Computed values

| Formula | Space group | Case | Functional | Remark | Average volume per atom [Å³/atom] |
|---|---|---|---|---|---|
| Y2NiIn | P4/mmm | - | DFT (LDA) | - | 21 |
| orthorhombic Bi₂O₂S | #58 | under uniaxial strain of +1% in the [001] direction | DFT (LDA) | doubtful | 17 |
| rhombohedral CsNa₂YCl₆ | #146 | - | r²SCAN+D3(BJ)-ATM | - | 29 |
| trigonal ordered Sn₀.₂₅Si₀.₇₅ | #156 | -0.75% isotropic strain within the (0001) plane | PET-OMAD-S (machine-learned potential) | - | 23 |
| AlInN2 | P-4m2 | +2% uniaxial strain along [100] | PET-OMat-S (machine-learned potential) | - | 13 |
| tetragonal TiNbCoSi₂ | #119 | - | DFT-HSE06 | - | 15 |
| SnGe7C4 | P3m1 | +1% uniaxial strain along [11-20] | DFT-PBEsol | - | 16 |
| NaRhTe2 | R-3m | - | LAK | - | 27 |
| orthorhombic Hf₃CN₂ | #71 | - | OFR2 | - | 12 |
| cubic MgLu₂Ag | #225 | - | OFR2 | - | 23 |
| Ti₃InC₂ MAX phase | - | - | DFT-r2SCAN | - | 13 |
| tetragonal Ba₂VO₄ | #139 | +1% isotropic strain within the (100) plane | DFT-r2SCAN | - | 15 |